formula; space group; case; functional; remark; result
orthorhombic YMoN₃; Ama2; holes; HSE06+SOC; -; "absolute Seebeck coefficient S(T = 300 K) at doping level N = 1e+18 cm⁻³ 656 μV/K; absolute Seebeck coefficient S(T = 300 K) at doping level N = 1e+19 cm⁻³ 458 μV/K; absolute Seebeck coefficient S(T = 300 K) at doping level N = 1e+20 cm⁻³ 270 μV/K; absolute Seebeck coefficient S(T = 300 K) at doping level N = 1e+21 cm⁻³ 116 μV/K"
orthorhombic MgAu₂(SO₄)₄; Fdd2; -; r2SCAN meta-GGA; without LO-TO splitting; ω_max(Γ) 1375 1/cm
monoclinic Al(TeO₃)F; P2₁/c; 300 K; r2SCAN meta-GGA; -; "cubic-to-harmonic force ratio in percent at classical thermal displacements 13; 4ph percentage of the scattering rate of heat-carrying modes 3; off-diagonal contribution to lattice thermal conductivity in percent 5"
rhombohedral Ba₆SnNb₄O₁₈; R3̄m; -; r2SCAN meta-GGA; -; "frequency of the most intense IR-active phonon 228 1/cm; intensity of the strongest IR band 6936 km/mol; total infrared intensity 34417 km/mol; highest polar LO phonon frequency 853 1/cm"